Simulation summary

With scalar-relativistic CCSD(T), we obtain for a free pair of neutral zirconium and palladium atoms (unrestricted formalism, lowest electronic state obtained) (remark: unlike r2SCAN's) a net number of unpaired spins at a separation of 0.45 Å of 2 and a net number of unpaired spins at a separation of 0.5 Å of 2.